{"compound": "Ga2In5PSb6", "space_group": "R3m, rhombohedral", "system": "Sn_In (site 4 of 5), 6.67% Sn doping", "method": "DFT (r2SCAN)", "calculated gap between filled and empty levels [eV]": 0.000}
{"compound": "NiWO4", "space_group": "P2/c", "system": "P substituting for O (next to 1 Ni and 2 W), 1 in 16", "method": "HISS", "remark": "not the ground state", "calculated gap between filled and empty levels [eV]": 1.916, "net spin moment of the cell [μB]": 7, "largest spin moment on one atom [μB]": 1.769}
{"compound": "SrSb2", "space_group": "P2_1/m, monoclinic", "method": "DFT (r2SCAN)", "density of states within about 0.2 eV of the Fermi level [states/eV per atom]": 0.047}
{"compound": "Sc2GeTe", "space_group": "P63/mmc", "system": "(11-20) surface, 4.0 Å film", "method": "r²SCAN+rVV10", "ionization potential [eV]": 5.02}
{"compound": "Zr3Hf4C7", "space_group": "R3m, rhombohedral", "system": "V_C^{0} (site 1 of 7), 42 atoms per supercell, pure elements as reference", "method": "DFT (r2SCAN)", "formation energy [eV]": 1.33}
{"compound": "CdCuAgSiSe4", "space_group": "I-4, tetragonal", "system": "Zn_Cd, 1 in every 4 substituted", "method": "M11", "calculated widest gap near the Fermi level [eV]": 5.901, "calculated gap between filled and empty levels [eV]": 5.901}
{"compound": "ordered Cu2Sn0.5Si0.5SeTe2", "space_group": "Cm, monoclinic", "method": "DFT (r2SCAN)", "volume [Å³/atom]": 25.5}
{"compound": "Sn2BaCs2Te4", "space_group": "C2/m, monoclinic", "system": "Ba_i^{0}, 27 atoms per supercell", "method": "sX-LDA", "calculated widest gap near the Fermi level [eV]": 0.916, "calculated gap between filled and empty levels [eV]": 0.916}
{"compound": "Y3AsTe2", "space_group": "P-3m1, trigonal", "system": "Sc_Y (next to 3 As and 3 Te), 1 in every 12 substituted", "method": "r²SCAN+SOC", "density of states within about 0.4 eV of the Fermi level [states/eV per atom]": 0.491}
{"compound": "ZnGeCS", "space_group": "P3m1, trigonal", "method": "DFT (PBEsol)", "remark": "doubtful", "mean electronic relative permittivity": 8.369, "long-wavelength refractive index (mean over directions)": 2.893}
{"compound": "Cd3Zn3Ba5", "space_group": "P-6m2, hexagonal", "method": "DFT (LDA)", "density of states within about 0.4 eV of the Fermi level [states/eV per atom]": 0.880}
{"compound": "BiInCuCo", "space_group": "Pmc2_1, orthorhombic", "system": "(1 1 0)-oriented surface, 12.9 Å slab", "method": "DFT (r2SCAN)", "work function [eV]": 4.27}